DFT results

compound; symmetry; method; remark; electron-phonon coupling constant λ; electronic MFP λe (T = 300 K) [nm]
ordered W₀.₅Mo₀.₅Si; P2₁/m, no. 11; PBEsol; doubtful; 0.101; 27.10